Crystal; Symmetry; Method; Lattice constant a [Å]; Unit cell dimension b [Å]; Length of lattice vector c [Å]; Density ρ [g/cm^3]; Average nearest-neighbor distance ⟨d_NN⟩ [Å]; β angle of the conventional unit cell [degrees]
Al1 N7 Sc6; C2/m, No. 12; PBEsol; 13.64; 3.122; 7.646; 4.347; 2.184; 112.2